Calculated properties

## AlNiSc2 (space group P4/mmm)
MS0 results
heat of formation: -0.5 eV/atom

## Mg4ZnSe5 (space group R-3m)
GW (G0W0 from PBEsol) results
calculated band gap Eg: 1.8 eV

## AuBaIn (space group P-6m2)
PET-MAD-S 1.6 (machine-learned potential) results
remark: without LO-TO splitting
maximum zone-center phonon frequency (no LO-TO splitting): 130 1/cm

## CaNi2Zr2 (space group I4/mmm), on the lattice of CaZr2Ir2
PBEsol results
density of states N(E) averaged over approximately EF ± 0.2 eV: 0.819 states/eV per atom

## NbS2Se2Sn (space group P-3m1)
rVV10 results
B0: 41 GPa

## Al2As3In (space group Imm2), -2.4% biaxial strain in the (001) plane
HSE06 results
atomic volume: 24 Å³/atom

## CHfNTi3 (space group Amm2)
PBEsol results
heat of formation: -1.1 eV/atom

## NbTa2Mo (space group Fm-3m)
rev-vdW-DF2 results
second-order elastic constant C44: 43.10 GPa
Hill-averaged Poisson ratio: 0.387
polycrystalline longitudinal sound velocity: 4.633 km s⁻¹
polycrystalline shear wave velocity: 1.993 km s⁻¹
Debye temperature from elastic constants: 259.6 K